First-principles data

compound, symmetry, system, method, remark, result
Cu3Ag, "P4/mmm, no. 123", dilute Ta solute, DFT-r2SCAN, it replaces Cu, solution enthalpy at the solid solubility limit 1.05 eV; misfit volume ΔV 7.8 Å³ per solute atom
Nb2B3, Cmcm, dilute O solute on B's site, DFT-r2SCAN, -, solution enthalpy at the solid solubility limit 2.73 eV; misfit volume ΔV 2.6 Å³ per solute atom
velikite (Cu2HgSnS4), -, dilute Co solute, DFT-r2SCAN, it replaces Hg, solution enthalpy at the solid solubility limit 0.18 eV; misfit volume ΔV -15.6 Å³ per solute atom; impurity magnetic moment 2.3 μ_B
zeta-Fe2N-type W2C, -, dilute Rh solute, DFT-r2SCAN, it replaces W, solution enthalpy at the solid solubility limit 1.14 eV; misfit volume ΔV -0.4 Å³ per solute atom
Ta2GaC MAX phase, "P6_3/mmc, no. 194", dilute V solute, DFT-r2SCAN, it replaces Ta, solution enthalpy at the solid solubility limit 0.21 eV; misfit volume ΔV -1.6 Å³ per solute atom
B1 ScS, -, dilute carbon on the sulfur site, DFT-r2SCAN, -, solution enthalpy at the solid solubility limit 0.10 eV; misfit volume ΔV -6.2 Å³ per solute atom
TaRu7, P-6m2, dilute Pt solute, DFT-r2SCAN, it replaces Ru, solution enthalpy at the solid solubility limit 0.18 eV; misfit volume ΔV 1.1 Å³ per solute atom
B2 CoAl, -, dilute Sn solute, DFT-r2SCAN, it replaces Al, solution enthalpy at the solid solubility limit 1.06 eV; misfit volume ΔV 8.3 Å³ per solute atom